DFT results

DFT (r2SCAN) predicts that hexagonal Mg3Y3Au2Ag (No. 189) has a volume of 22.9 Å³/atom.

hybrid DFT (HSE06) gives V_{Nb}^{0} in hexagonal Zr3Nb2Ge3 (No. 193) (32-atom cell, from the pure elements) (remark: doubtful: it includes the strain energy of another functional's geometry) a formation energy of 2.45 eV.